Calculated properties

According to DFT-PBEsol, orthorhombic V2Pd [Fmmm] (wavelength: 633, thickness: 10) has an average C_abs/V of a small sphere in water (λ = 700–1350 nm) of 3.4 μm² per μm³ and an avg. imaginary dielectric constant from band-to-band transitions (800–2500 nm) of 54.9.
At the DFT-r2SCAN level, Sc2Os6C [Fm-3m] (wavelength: 633, thickness: 10) shows an average C_abs/V of a small sphere in water (λ = 700–1350 nm) of 3.8 μm² per μm³ and an avg. imaginary dielectric constant from band-to-band transitions (800–2500 nm) of 59.5.
According to DFT-r2SCAN, hexagonal ZrNiAl [P-62m] (wavelength: 633, thickness: 10) has an average C_abs/V of a small sphere in water (λ = 700–1350 nm) of 3.4 μm² per μm³ and an avg. imaginary dielectric constant from band-to-band transitions (800–2500 nm) of 30.5.
At the DFT-r2SCAN level, hexagonal CaZnIn [P6_3/mmc] shows an average C_abs/V of a small sphere in water (λ = 700–1350 nm) of 3.6 μm² per μm³ and an average C_abs/V of a small sphere in water (λ = 400–700 nm) of 26.0 μm² per μm³.